Task: estimate the r2SCAN meta-GGA result for orthorhombic Sn2InCdSr4 in No. 25.
Answer: volume 35.6 Å³ per atom

Q: What does PET-OMat-S (machine-learned potential) give for orthorhombic HgCd2Te3 in No. 31?
A: The volume is 36.6 Å³ per atom.